DFT results

Q: What does r²SCAN+rVV10 give for a hexagonal AlN(0001)A/hexagonal ZnO(0001)B junction, coincidence cell 4?
A: The ideal work of separation (W_sep) is 5.01 J/m², the shortest interfacial contact distance is 1.82 angstrom and the interface dipole is 0.539 eV.

Q: What does r²SCAN+rVV10 give for an orthorhombic Ag2SeO4(001)/trigonal ZrSe2(0001) junction?
A: The ideal work of separation (W_sep) is 0.307 J/m², the shortest interfacial contact distance is 2.93 angstrom and the interface dipole is 0.787 eV.

Q: What does r²SCAN+rVV10 give for a trirutile Bi2MgO6(101)/cubic HfO2(110) junction?
A: The ideal work of separation (W_sep) is 1.97 J/m², the shortest interfacial contact distance is 2.03 angstrom and the interface dipole is 1.10 eV.

Q: What does r²SCAN+rVV10 give for Cmcm YGe(111) on Fm-3m CaO(100) (remark: this method failed a lab check: work of separation)?
A: The ideal work of separation (W_sep) is 0.871 J/m².

Task: estimate the r²SCAN+rVV10 result for P-62m TaN(11-20) on P4mm PbTiO3(100).
Answer: shortest interfacial contact distance 2.00 angstrom and interface dipole 0.821 eV

Task: estimate the r²SCAN+rVV10 with HSE06 band edges result for a rock-salt LiF(100)/hexagonal CdS(10-10) stack.
Answer: valence-band edge of LiF above that of CdS -3.65 eV and conduction-band edge of LiF above that of CdS 6.00 eV

Task: estimate the r²SCAN+rVV10 result for Be2GeO4 in I-42d (partner: Ag(111)).
Answer: adhesion energy per unit area on Ag(111) calculated with r2SCAN+rVV10 0.44 J/m²

Q: What does r²SCAN give for WSi2 on In2AsP(110)?
A: The interfacial energy γ is 1.96 J/m².

Task: estimate the r²SCAN+rVV10 result for a rhombohedral KErS2(10-14)/monoclinic Te2O5(001) junction.
Answer: ideal work of separation (W_sep) 0.640 J/m², shortest interfacial contact distance 2.21 angstrom and interface dipole -0.584 eV

Task: estimate the r²SCAN+rVV10 with HSE06 band edges result for a cubic CaS(100)/tetragonal AgLaOS(102) stack.
Answer: valence-band edge of CaS above that of AgLaOS -0.657 eV and conduction-band edge of CaS above that of AgLaOS 0.345 eV

Task: estimate the r²SCAN+rVV10 with HSE06 band edges result for fcc Au(111) on an α-Mg3Sb2(0001) substrate (remark: this method failed a lab check: a barrier's change between two metals on one substrate).
Answer: Schottky barrier to the conduction band 0.514 eV and Schottky barrier to the valence band 0.00312 eV

Task: estimate the r²SCAN+rVV10 with HSE06 band edges result for a rock-salt MgO(100)/trigonal La2O2S(0001) stack.
Answer: valence-band edge of MgO above that of La2O2S -0.580 eV and conduction-band edge of MgO above that of La2O2S 2.03 eV

Q: What does r²SCAN+rVV10 give for a rhombohedral CdCl2(0001)/trigonal La2O3(0001) junction, coincidence cell 3?
A: The ideal work of separation (W_sep) is 0.244 J/m², the shortest interfacial contact distance is 3.12 angstrom and the interface dipole is -0.0645 eV.

Q: What does r²SCAN+rVV10 with HSE06 band edges give for a pyrochlore La2Sn2O7(100)/cubic SrTiO3(100) stack?
A: The valence-band edge of La2Sn2O7 above that of SrTiO3 is -0.559 eV and the conduction-band edge of La2Sn2O7 above that of SrTiO3 is 0.547 eV.

Q: What does r²SCAN+rVV10 with HSE06 band edges give for a cubic NaCl(110)/orthorhombic YF3(010) stack?
A: The valence-band edge of NaCl above that of YF3 is 2.60 eV and the conduction-band edge of NaCl above that of YF3 is -1.02 eV.

Q: What does a dielectric-dependent hybrid + spin-orbit coupling give for β-Al0.5Ga1.5O3/β-Al1.5In0.25Ga0.25O3 on β-Al1.5Ga0.5O3(010) (remark: this method failed a lab check: barrier for holes)?
A: The valence-band edge of β-Al0.5Ga1.5O3 above that of β-Al1.5In0.25Ga0.25O3 is 0.319 eV.

Task: estimate the r²SCAN+rVV10 with HSE06 band edges result for B2 VTc(100) on an orthorhombic SrSnO3(010) substrate (remark: this method failed a lab check: a barrier's change between two metals on one substrate).
Answer: Schottky barrier to the conduction band -0.256 eV and Schottky barrier to the valence band 3.83 eV

Q: What does r²SCAN+rVV10 with HSE06 band edges give for a trigonal MgO2H2(0001)/cubic NaF(100) stack?
A: The valence-band edge of MgO2H2 above that of NaF is 1.90 eV and the conduction-band edge of MgO2H2 above that of NaF is -0.389 eV.

Task: estimate the r²SCAN+rVV10 with HSE06 band edges result for MoS2 on WSSe (remark: this method failed a lab check: barrier for holes).
Answer: valence-band edge of WSSe above that of MoS2 0.979 eV

Q: What does r²SCAN+rVV10 give for HgCdS2 in Pna21?
A: The bulk modulus B is 62 GPa.

Q: What does r²SCAN+rVV10 with HSE06 band edges give for a hexagonal ZnO(11-20)/orthorhombic Ta3N5(001) stack, coincidence cell 2?
A: The valence-band edge of ZnO above that of Ta3N5 is -1.31 eV and the conduction-band edge of ZnO above that of Ta3N5 is -1.02 eV.

Q: What does r²SCAN+rVV10 give for a CsCl-type HoHg(111)/hexagonal BN(0001) junction?
A: The shortest interfacial contact distance is 2.77 angstrom and the interface dipole is 1.08 eV.

Q: What does r²SCAN give for LuYO3 in P63/mmc?
A: The bulk modulus B is 152 GPa.

Q: What does r²SCAN+rVV10 with HSE06 band edges give for WSSe/PtTeS bilayer (remark: unreliable, as it has next to no gap; this method failed a lab check: barrier for holes)?
A: The valence-band edge of PtTeS above that of WSSe is -1.03 eV.

Task: estimate the r²SCAN+rVV10 with HSE06 band edges result for hexagonal HfB2(10-11) on a cubic AlP(110) substrate (remark: this method failed a lab check: a barrier's change between two metals on one substrate).
Answer: Schottky barrier to the conduction band 0.566 eV and Schottky barrier to the valence band 1.70 eV

Task: estimate the r²SCAN+rVV10 result for Pnma Tl2BeF4(001) on Pnma CsPbBr3(010).
Answer: ideal work of separation (W_sep) 0.336 J/m², shortest interfacial contact distance 2.51 angstrom and interface dipole -1.11 eV

Task: estimate the r²SCAN+rVV10 result for a rock-salt KI(100)/orthorhombic Ca2Si(001) junction.
Answer: ideal work of separation (W_sep) 0.383 J/m², shortest interfacial contact distance 3.22 angstrom and interface dipole -0.964 eV

Q: What does r²SCAN give for VW4B3 in I4/mcm?
A: The modulus of rigidity (G) is 211 GPa and the tensile modulus is 525 GPa.

Q: What does r²SCAN+rVV10 with HSE06 band edges give for a trigonal MgBr2(0001)/trigonal SnS2(0001) stack?
A: The valence-band edge of MgBr2 above that of SnS2 is -0.477 eV and the conduction-band edge of MgBr2 above that of SnS2 is 2.70 eV.

Task: estimate the r²SCAN+rVV10 with HSE06 band edges result for Fm-3m PbSe(100) on Ibam SiS2(010).
Answer: valence-band edge of PbSe above that of SiS2 2.41 eV and conduction-band edge of PbSe above that of SiS2 -1.15 eV

Q: What does r²SCAN give for NiZnAl2 in P42/mnm?
A: The volume is 14.9 A^3/atom.

Task: estimate the r²SCAN result for the a-HfSiO4–PtY interface (remark: a learned potential made the glass; this method failed a lab check: effective work function on HfO₂).
Answer: Φm,eff 3.67 eV